DFT results

| Formula | Space group | Functional | Cell volume per atom [Å^3/atom] |
|---|---|---|---|
| AsCd2InS2 | Cmc21, No. 36 | HSE06 | 26.5 |
| C6F5Sr3 | P-6m2, No. 187 | r²SCAN | 12.1 |
| Ga4N4OZn | Cmc21, No. 36 | r²SCAN | 11.5 |
| CuLiSb | F-43m, No. 216 | r²SCAN | 18.1 |
| O12Sr4Ta3V | R-3, No. 148 | r²SCAN | 12.9 |
| ordered HfSe0.25S0.75 | P-6m2, No. 187 | r²SCAN | 17.7 |
| CaO2Pd | P4/mmm, No. 123 | r2SCAN+rVV10 | 12.5 |
| PbBi2MgTi2O9 | Cm | HSE06 | 13.6 |